1. HfTaGe in P4/nmm: RPA@r2SCAN ΔE$_{f}$ -0.58 eV/atom
2. orthorhombic intermetallic MgAg$_{3}$ in Pmmn, #59: LAK (remark: doubtful: it includes the strain energy of another functional's geometry) ΔE$_{f}$ 0.00 eV/atom
3. rhombohedral KScBi$_{2}$O$_{6}$ (potassium scandium bismuth oxide) in R3, #146, ordered, space group R3, 38% unlike pairs: DFT-HSE06 ΔE$_{f}$ -1.75 eV/atom
4. Sr2Pd3ZnGe4 in P-4m2: DFT-r2SCAN ΔE$_{f}$ -0.64 eV/atom
5. triclinic FeRh$_{2}$Se$_{4}$ (iron rhodium selenide) in P$\bar{1}$, #2: DFT-PBEsol ΔE$_{f}$ -0.36 eV/atom
6. rhombohedral Na$_{4}$HgP$_{2}$ (sodium mercury phosphide) in R$\bar{3}$m, #166: DFT (LDA) (remark: doubtful: it includes the strain energy of another functional's geometry) ΔE$_{f}$ -0.36 eV/atom
7. trigonal Sn$_{2}$VSe$_{4}$Te$_{2}$ in P3m1, #156: rev-vdW-DF2 (remark: doubtful: it relaxed to a cell whose proportions differ from the given one's by over 8%) ΔE$_{f}$ -0.17 eV/atom
8. hexagonal CrV$_{3}$C$_{2}$N$_{2}$ in P$\bar{6}$m2, #187: DFT-PBEsol ΔE$_{f}$ -0.62 eV/atom
9. rhombohedral intermetallic Nb$_{6}$Au$_{7}$ in R$\bar{3}$m, #166: PET-OMat-S (machine-learned potential) ΔE$_{f}$ 0.09 eV/atom
10. hexagonal intermetallic YRu in P6$_{3}$/mmc, #194: PET-OMat-S (machine-learned potential) ΔE$_{f}$ -0.23 eV/atom
11. rhombohedral VSb$_{3}$S$_{8}$ in R$\bar{3}$m, #166: rev-vdW-DF2 ΔE$_{f}$ -0.46 eV/atom
12. tetragonal intermetallic CsRbMg$_{2}$Bi$_{2}$ in P4mm, #99: DFT-PBEsol ΔE$_{f}$ -0.50 eV/atom
13. monoclinic TiMnO$_{4}$ (titanium manganese oxide) in P2$_{1}$/c, #14: DFT-PBEsol ΔE$_{f}$ -2.43 eV/atom
14. Pd2Co3In3 in P-62m: DFT-r2SCAN ΔE$_{f}$ -0.01 eV/atom
15. tetragonal LiLa$_{2}$AuO$_{2}$Se$_{2}$ in P$\bar{4}$m2, #115: DFT-r2SCAN ΔE$_{f}$ -2.44 eV/atom
16. GaNbO4 in Pnc2: DFT-r2SCAN ΔE$_{f}$ -2.59 eV/atom
17. monoclinic TaHf$_{2}$Se$_{6}$ (tantalum hafnium selenide) in C2/m, #12: HSE06+D3(BJ) (remark: doubtful: it includes the strain energy of another functional's geometry) ΔE$_{f}$ -1.26 eV/atom
18. hexagonal intermetallic LaIr$_{3}$Ni$_{2}$ in P6/mmm, #191: DFT-r2SCAN ΔE$_{f}$ -0.47 eV/atom
19. tetragonal MgCuSn$_{2}$Sb$_{4}$ (magnesium copper tin antimonide) in I$\bar{4}$, #82: DFT-r2SCAN ΔE$_{f}$ -0.06 eV/atom
20. Cd6ZnTe7 in R3m: DFT-PBEsol ΔE$_{f}$ -0.36 eV/atom
21. orthorhombic intermetallic LaCuSn$_{2}$ in Cmcm, #63: MACE-MPA-0 (machine-learned potential) ΔE$_{f}$ -0.55 eV/atom
22. tetragonal intermetallic RuSn$_{2}$ in I4/mcm, #140: r2SCAN-L ΔE$_{f}$ -0.08 eV/atom
23. orthorhombic intermetallic PtAg in Pmmn, #59: RPA@r2SCAN (remark: doubtful: it includes the strain energy of another functional's geometry) ΔE$_{f}$ -0.03 eV/atom
24. trigonal SiP$_{2}$O$_{6}$F$_{2}$ in P$\bar{3}$, #147: r2SCAN+D3(BJ) ΔE$_{f}$ -2.70 eV/atom